crystal  space group  functional  sizes of the largest moments within atomic spheres (V) [μB]
monoclinic Li₃Nb₂VO₆  C2/m, #12  HSE06 hybrid DFT  1.54